[LDA (VWN)] Ta3Fe5 (space group Cmmm): density of states within about 0.2 eV of the Fermi level = 0.964 states/eV per atom, spin polarisation near the Fermi level = -30.09 %, largest spin moment on one atom = 1.778 μB
[r2SCAN] tetragonal MnFe2MgN (space group P4/mmm) (remark: doubtful: it relaxed to a cell whose proportions differ from the given one's by over 8%): density of states within about 0.2 eV of the Fermi level = 0.469 states/eV per atom, spin polarisation near the Fermi level = -76.69 %, shear modulus (Hill average) = 61.45 GPa, Young's modulus (Hill average) = 162.6 GPa, elastic constant C11 = 285.4 GPa, elastic constant C12 = 127.0 GPa